Calculated properties

* Li2TaNbO6 [R3]: LAK (remark: doubtful) electron effective mass 1.33 m_0
* GeN4Si2 [Pm], (001) plane strained biaxially by +2%: MS2 electron effective mass 0.35 m_0
* Br4CdPb, atomically thin sheet, biaxial in-plane strain ε = +0.5%: PBEsol electron effective mass 0.54 m_0
* smithsonite (ZnCO3) [R-3c], +1.6% biaxial strain in the (0001) plane, other dimensions held: PBEsol electron effective mass 0.64 m_0
* CrNbO4 [Imm2]: PBE electron effective mass 1.62 m_0
* AsBr4Cs [Cmmm]: r²SCAN (remark: doubtful) electron effective mass 0.63 m_0
* MnPS3 [C2/m], uniaxial ε_[010] = +1.5%, ε⊥ = 0: LDA electron effective mass 1.38 m_0
* elpasolite AgCl6Cs2Sb, sheared by +5.4% between the [110] and [001] axes: PBE electron effective mass 0.36 m_0
* Na4SSe [P4/mmm]: AM05 electron effective mass 0.26 m_0
* BCuF4 [Cmcm]: PBE electron effective mass 0.78 m_0
* AlN2Sc [Cm], uniaxial [001] strain of +3%: PBEsol electron effective mass 1.30 m_0
* MnI2 [C2/m], +3.6% uniaxial strain along [010]: rev-vdW-DF2 (remark: doubtful) electron effective mass 1.52 m_0